Computed values

Q: What does transition-state theory on r2SCAN+rVV10 give for the reaction [C8H17O3P]H* + HfCp(NMe2)3 → [C8H17O3P]Hf(C5H5)(NMe2)2* + HNMe2 (HfCp(NMe2)3 = (cyclopentadienyl)tris(dimethylamido)hafnium) at a full inhibitor layer of octylphosphonic acid (bound by OctPO3H2 + NH2* → PC8H18O3* + NH3; 4.3 per nm²), less one molecule per cell, on amorphous Si3N4 with 4.3 NH2 and 4.3 NH per nm² (1.16 nm² cell, gas at 10 Pa) (remark: not checked against measurements; its edge-sharing tetrahedra may be unusually reactive; one patch of a glass that a learned potential made; the reference layer relaxed to a lower form; the slab has a lower form; with estimated vibrations)?
A: The 250 °C desorption rate constant of the gaseous product, as log10(k/s⁻¹) is 11.3 and the log10 of the reaction probability per surface collision at 250 °C is -19.4.

Task: estimate the transition-state theory on optB88-vdW//r2SCAN+rVV10 result for the reaction Cl* + Hf(MeCp)2Me(OMe) → Me* + Hf(MeCp)2Cl(OMe) (Hf(MeCp)2Me(OMe) = methoxo(methyl)bis(methylcyclopentadienyl)hafnium) on Si(100)-(2×1), with one Cl on each dimer atom (1.18 nm² cell, gas at 10 Pa) (remark: not checked against measurements).
Answer: 250 °C desorption rate constant of the gaseous product, as log10(k/s⁻¹) 12.7